Calculated properties

compound & system & theory & VBM of the upper half of the slab vs. vacuum [eV] & LUMO level of the upper half of the slab relative to vacuum [eV] \\
\hline
AlN(10-10), with one F on each top Al and one H on each top N, after adsorbing 1.1 HF per nm² & 0.93 nm² cell & HSE06//r2SCAN+rVV10 & -9.20 & -3.16 \\